Sc₂Ta₂Ni₂Pt₃ (space group I4/mmm, no. 139) | r²SCAN | formation energy: -0.77 eV/atom